Crystal; Symmetry; Theory; Result
CsMgNaO2; C2/c, #15; r2SCAN with spin–orbit coupling; "VB spin splitting 0.00 meV; valence-band linear Rashba/Dresselhaus spin-splitting coefficient 0.00 eV Å; CB spin splitting 0.00 meV; spin-splitting strength α in the conduction band 0.00 eV Å"
Nb3O24P6Y; R3, #146; r2SCAN with spin–orbit coupling; "VB spin splitting 13 meV; valence-band linear Rashba/Dresselhaus spin-splitting coefficient 0.14 eV Å; CB spin splitting 24 meV; spin-splitting strength α in the conduction band 0.25 eV Å"
Na2Ag2TiS4; I-42m; r2SCAN with spin–orbit coupling; "VB spin splitting 0.00 meV; valence-band linear Rashba/Dresselhaus spin-splitting coefficient 0.05 eV Å; CB spin splitting 0.00 meV"
Cu2LaLuO2S2; P4mm, #99; r2SCAN with spin–orbit coupling; "VB spin splitting 0.00 meV; CB spin splitting 0.00 meV; spin-splitting strength α in the conduction band 0.20 eV Å"
X2-O5Sc2Si; C2/c, #15; r2SCAN with spin–orbit coupling; "VB spin splitting 0.00 meV; valence-band linear Rashba/Dresselhaus spin-splitting coefficient 0.00 eV Å; CB spin splitting 0.00 meV; spin-splitting strength α in the conduction band 0.00 eV Å"
RbK2MgCl5; Immm; r2SCAN with spin–orbit coupling; "VB spin splitting 0.00 meV; valence-band linear Rashba/Dresselhaus spin-splitting coefficient 0.00 eV Å; CB spin splitting 0.00 meV; spin-splitting strength α in the conduction band 0.00 eV Å"
Cl6Fr2InTl; Fm-3m, #225; r2SCAN with spin–orbit coupling; "VB spin splitting 0.00 meV; valence-band linear Rashba/Dresselhaus spin-splitting coefficient 0.00 eV Å; CB spin splitting 0.00 meV; spin-splitting strength α in the conduction band 0.00 eV Å"
Ba4SrTe5; R-3m, #166; r2SCAN with spin–orbit coupling; "VB spin splitting 0.00 meV; valence-band linear Rashba/Dresselhaus spin-splitting coefficient 0.00 eV Å; CB spin splitting 0.00 meV; spin-splitting strength α in the conduction band 0.00 eV Å"
Rb2Te3; Immm, #71; r2SCAN with spin–orbit coupling; "VB spin splitting 0.00 meV; valence-band linear Rashba/Dresselhaus spin-splitting coefficient 0.00 eV Å; CB spin splitting 0.00 meV; spin-splitting strength α in the conduction band 0.00 eV Å"
BaBiFS2; P4/nmm, #129; r2SCAN with spin–orbit coupling; "VB spin splitting 0.00 meV; valence-band linear Rashba/Dresselhaus spin-splitting coefficient 0.00 eV Å; CB spin splitting 0.00 meV; spin-splitting strength α in the conduction band 0.00 eV Å"
C8H14NO7V; P-1, #2; r2SCAN with spin–orbit coupling; "VB spin splitting 0.00 meV; valence-band linear Rashba/Dresselhaus spin-splitting coefficient 0.00 eV Å; CB spin splitting 0.00 meV; spin-splitting strength α in the conduction band 0.00 eV Å"
β-Mo2O8Zr; -; r2SCAN with spin–orbit coupling; "VB spin splitting 0.00 meV; valence-band linear Rashba/Dresselhaus spin-splitting coefficient 0.00 eV Å; CB spin splitting 0.00 meV; spin-splitting strength α in the conduction band 0.00 eV Å"
AtBr2Y2; C2/m, #12; r2SCAN with spin–orbit coupling; "VB spin splitting 0.00 meV; valence-band linear Rashba/Dresselhaus spin-splitting coefficient 0.00 eV Å; CB spin splitting 0.00 meV; spin-splitting strength α in the conduction band 0.00 eV Å"
BaPb2Rb2S4; C2/m, #12; r2SCAN with spin–orbit coupling; "VB spin splitting 0.00 meV; valence-band linear Rashba/Dresselhaus spin-splitting coefficient 0.00 eV Å; CB spin splitting 0.00 meV; spin-splitting strength α in the conduction band 0.00 eV Å"
Ca2N4TaY; P2/m, #10; r2SCAN with spin–orbit coupling; "VB spin splitting 0.00 meV; valence-band linear Rashba/Dresselhaus spin-splitting coefficient 0.00 eV Å; CB spin splitting 0.00 meV; spin-splitting strength α in the conduction band 0.00 eV Å"
C10H9F3N2O; P21, #4; r2SCAN with spin–orbit coupling; "VB spin splitting 0.00 meV; CB spin splitting 0.00 meV"